First-principles data

HSEsol gives Ca3Ag3AsP2 [P-6] (remark: doubtful: it includes the strain energy of another functional's geometry) a CaAgAs–CaAgP mixing energy (P-62m endmembers as reference) of 5.422 meV per atom.

r2SCAN predicts that Ca3Ag3As2P [P-62m] (remark: doubtful: it includes the strain energy of another functional's geometry) has a CaAgAs–CaAgP mixing energy (P-62m endmembers as reference) of 4.419 meV per atom.